First-principles data

[r2SCAN with HSE06 band edges] crystalline Hf₃NbN₄/a-ZrO₂ interface, with 2 interfacial O atoms per nm² (remark: a learned potential made the glass; doubtful): φ_Bp = 4.134 eV
[r2SCAN+rVV10] Ba₂ZnN₂ (001)/As₂Se₃ (010) junction: ideal work of separation = 0.74 J m⁻², d_min (film–substrate) = 3.28 Å, interfacial dipole = -2.41 eV
[r2SCAN+rVV10] MoN (101̄0)/SrRuO₃ (010) junction: ideal work of separation = 3.43 J m⁻², d_min (film–substrate) = 1.94 Å, work function difference (film minus the substrate) = 0.05 eV
[r2SCAN+rVV10] Pm (0001)/Cu₂ZnGeSe₄ (101) junction (remark: this method failed a lab check: work of separation): ideal work of separation = 2.79 J m⁻²
[r2SCAN+rVV10] TiGa₃ (112)/SiC (110) (F4̄3m) junction (remark: this method failed a lab check: work of separation): ideal work of separation = 2.55 J m⁻²
[r2SCAN with HSE06 band edges] TiB₂/diamond (110) Schottky contact (remark: this method failed its lab check): φ_Bn = 4.47 eV, φ_Bp = 0.83 eV
[HSE] AlSb (110)/CdSnAs₂ (110) stack, coincidence cell 4 (remark: this method missed its lab check): valence band offset (film relative to the substrate) = 0.23 eV, conduction band offset (film relative to the substrate) = 1.59 eV
[r2SCAN+rVV10 with HSE06 band edges] Pnnm In4Se3(010) on P21/c NdS2(100) (remark: 4f levels left out): valence band offset (film relative to the substrate) = 0.83 eV, conduction band offset (film relative to the substrate) = 0.44 eV
[r2SCAN with HSE06 band edges] YPb₃/AlN (101̄0) Schottky contact (remark: this method failed its lab check): φ_Bn = 2.32 eV, φ_Bp = 3.29 eV
[r2SCAN+rVV10] Ir₄Si₅ (100)/NbAs (101) junction: ideal work of separation = 3.58 J m⁻², d_min (film–substrate) = 2.45 Å, work function difference (film minus the substrate) = 0.36 eV
[r2SCAN+rVV10] TmAu (110)/cubic CdS (110) junction (remark: this method failed a lab check: work of separation): ideal work of separation = 1.62 J m⁻²
[r2SCAN with HSE06 band edges] YZn/Ge (110) Schottky contact (remark: this method failed its lab check): φ_Bn = 0.62 eV, φ_Bp = 0.03 eV
[r2SCAN+rVV10 with HSE06 band edges] monolayer ZrSe3 on Zr(10-10) (remark: the sheet didn't stay whole; this method failed a lab check: a barrier's change between two contacts, against spectra): φ_Bn = 0.115 eV, φ_Bp = 1.109 eV
[r2SCAN+rVV10] La₂SiO₅ (010)/ZnTe (110) junction: ideal work of separation = 0.64 J m⁻², d_min (film–substrate) = 1.89 Å, interfacial dipole = -0.31 eV
[r2SCAN+rVV10 with HSE06 band edges] Fm-3m Al(111) on Fm-3m Cs2SnCl6(111) (remark: this method failed a lab check: a barrier's change between two metals on one substrate): φ_Bn = 0.27 eV, φ_Bp = 3.65 eV
[r2SCAN+rVV10] Pd(111) on VB(111) (CrB structure): ideal work of separation = 4.40 J m⁻², work of adhesion (capped at twice the metal surface energy) = 3.78 J m⁻², θ_c = 0 °, interface distance d_int = 1.73 Å
[r2SCAN+rVV10 with HSE06 band edges] Pr₂O₂Se (011̄1)/CaZnF₄ (101) stack (remark: 4f levels left out): valence band offset (film relative to the substrate) = 4.55 eV, conduction band offset (film relative to the substrate) = -0.27 eV
[r²SCAN] Mo3Ir on amorphous SiO2 (remark: a learned potential made the glass): metal gate effective work function = 4.266 eV, work function of the metal surface exposed by separating the interface = 4.201 eV
[r2SCAN+rVV10] W(110) on KBr(001) (rock salt structure): interface distance d_int = 2.67 Å
[r2SCAN with hybrid band edges] amorphous Ta2O5 on InP (remark: a learned potential made the glass; this method failed its lab check): conduction band offset (insulator relative to the semiconductor) = 1.889 eV, valence band offset (semiconductor relative to the insulator) = 2.46 eV
[r2SCAN+rVV10] F-43m InAs(110) on Fd-3m ZnGa2O4(110): ideal work of separation = 1.12 J m⁻², d_min (film–substrate) = 2.16 Å, interfacial dipole = -0.62 eV
[r2SCAN+rVV10] P-3m1 Ba5Ta4O15(0001) on P-3m1 BaMg2Bi2(0001): ideal work of separation = 0.67 J m⁻², d_min (film–substrate) = 2.09 Å, interfacial dipole = -2.48 eV
[r2SCAN+rVV10] NiAl (110)/LiYF₄ (112) (scheelite structure) interface: interface distance d_int = 1.99 Å
[r2SCAN+rVV10 with HSE06 band edges] cubic CdS (111)A/Be₂C (111) stack: valence band offset (film relative to the substrate) = -1.63 eV, conduction band offset (film relative to the substrate) = -1.43 eV